First-principles data

Q: What does PBEsol give for Hf8Zr3TiN4 (C2/m, no. 12)?
A: The density of states within about 0.4 eV of the Fermi level is 0.662 states/eV per atom and the energy of mixing from Hf2TiN and Hf2ZrN in the Immm structure is 16.33 meV/atom.

Q: What does PBEsol give for a neutral Ru vacancy in ZrRuAu2 (P4/mmm) (32-atom cell) (remark: doubtful)?
A: The density of states within about 0.4 eV of the Fermi level is 0.454 states/eV per atom.

Task: estimate the HISS result for a neutral Sn monovacancy (V_Sn) in Ag6SnSb (P4/mmm, no. 123) (32-atom cell).
Answer: density of states within about 0.4 eV of the Fermi level 0.245 states/eV per atom

Task: estimate the HSE06 result for an Au-on-Mg substitution (Au_Mg) in MgRh4Zn2In (P4/mmm, no. 123) (1 in 4).
Answer: density of states within about 0.4 eV of the Fermi level 0.354 states/eV per atom

Q: What does PBEsol give for TiNb2Mo5 (I4/mmm, no. 139)?
A: The density of states within about 0.4 eV of the Fermi level is 0.784 states/eV per atom.

Task: estimate the HSE12 result for Ba2Pt3ZnSi4 (C222, no. 21).
Answer: density of states within about 0.4 eV of the Fermi level 0.343 states/eV per atom

Q: What does r2SCAN give for Y6AsP4Bi (C2/m, no. 12)?
A: The density of states within about 0.4 eV of the Fermi level is 0.106 states/eV per atom and the energy of mixing from Y6As5Bi and Y6P5Bi in the C2/m structure is 3.246 meV/atom.

Task: estimate the mBEEF result for a neutral Zr monovacancy (V_Zr) (site 2 of 2) in HfZr2TaN4 (P3m1, no. 156) (32-atom cell).
Answer: density of states within about 0.4 eV of the Fermi level 0.324 states/eV per atom